Calculated properties

| compound | case | theory | remark | result |
|---|---|---|---|---|
| α-cristobalite SiO2(101) with 4.9 single silanols per nm² | Si atom (in a molecule with no bond to the surface; bonded to 3 O and C) of intact adsorbed SiPh(OMe)3, coverage 0.61 per nm² | r2SCAN on r2SCAN+rVV10 geometries | - | Bader charge of Si (ground state) 3.10 e; Bader charge of Si (with the core hole, counting its charge) 2.96 e; adsorbate's gain of Bader electrons with the core hole (which overstates the charge transfer) 0.06 |
| clean CoSi₂(111) with the surface stacking sequence Si/Co/Si | surface Si atom (bonded to 3 Co and Si, and to C of the adsorbate; level with the adsorbate-free surface's top heavy atom) beside intact adsorbed HCHO, θ = 0.91 nm⁻² | r2SCAN on r2SCAN+rVV10 geometries | - | Bader charge of Si (ground state) 0.90 e; Bader charge of Si (with the core hole, counting its charge) -0.09 e |
| clean (010)-oriented NiSi surface (Pnma convention, b shorter than a and c) | surface Si atom (bonded to 4 Ni and Si, and to C of the adsorbate; level with the adsorbate-free surface's top heavy atom; one of 3 alike) beside intact adsorbed benzene, θ = 0.89 nm⁻² | r2SCAN on r2SCAN+rVV10 geometries | the thin slab distorts; the surface is metastable, as it has a lower form | Bader charge of Si (ground state) 0.65 e; Bader charge of Si (with the core hole, counting its charge) -0.20 e; range of the initial-state Si 2p3/2 shifts over the like atoms (highest less lowest) 0.24 eV |
| H/Si(100)-(2×1) (1 ML, one H per dimer atom) | surface Si atom (bonded to 3 Si, and to Hf of the adsorbate; 0.1 Å above the adsorbate-free surface's top heavy atom) beside the adsorbed product of the step Si-H* + HfI4 → Si-HfI3* + HI, θ = 0.85 nm⁻² | r2SCAN on r2SCAN+rVV10 geometries | the product may have lower forms | Bader charge of Si (ground state) -0.27 e; Bader charge of Si (with the core hole, counting its charge) -1.39 e |
| 4H-carborundum | O-As pair (Oᵢ–As_Si), 4H host, complex of charge +1 spanning the Si site (4 C atoms 1.88–1.89 Å away) and the C site (4 Si atoms 1.88–1.90 Å away) | DFT-r2SCAN | - | Bader charge of Si (mean over 2 atoms 3.5 Å from the defect's centre) 2.73 e; Bader charge of C (one atom 3.6 Å from the defect's centre) -2.75 e; Bader charge of C (one atom 3.7 Å from the defect's centre) -2.70 e; Bader charge of Si (one atom 4.1 Å from the defect's centre) 2.71 e |
| beta-trisilicon tetranitride | O-Mg pair (O_N–Mg_Si), charge state -1, at the N site with 3 Si neighbors at 1.73 Å | DFT-r2SCAN | - | Bader charge of Si (mean over 2 atoms 3.1 Å from the defect's centre) 3.09 e; Bader charge of N (mean over 2 atoms 3.4 Å from the defect's centre) -2.32 e; Bader charge of Si (one atom 3.5 Å from the defect's centre) 3.09 e; Bader charge of N (one atom 3.6 Å from the defect's centre) -2.32 e; Bader charge of Si (mean over 2 atoms 3.7 Å from the defect's centre) 3.08 e |
| amorphous InGaZnO₄ surface at a coverage of 6.9 OH per nm² | Si atom (in ClHSi; bonded to H and Cl, and to 2 O of the surface) of the adsorbed product of the step O-H* + O-SiHCl2* → (O)2SiHCl* + HCl (earlier: SiHCl3 binds at O-H and loses Cl as HCl), θ = 0.86 nm⁻² | r2SCAN on r2SCAN+rVV10 geometries | one small patch, and a learned potential made the glass; the surface is metastable, as it has a lower form; the product may have lower forms | Bader charge of Si (ground state) 3.00 e; Bader charge of Si (with the core hole, counting its charge) 2.75 e; adsorbate's gain of Bader electrons with the core hole (which overstates the charge transfer) 0.48 |
| bare C54-phase TiSi₂(001) | surface Si atom (bonded to H, 2 Si and 4 Ti; 0.1 Å above the adsorbate-free surface's top heavy atom) beside reacted SiH2(NHtBu)2 (split into C8H21N2Si (on Si and Ti) and H (on Si)), θ = 0.64 nm⁻² | r2SCAN on r2SCAN+rVV10 geometries | the thin slab distorts; the surface is metastable, as it has a lower form; other products may be lower | Bader charge of Si (ground state) 0.12 e; Bader charge of Si (with the core hole, counting its charge) -0.59 e |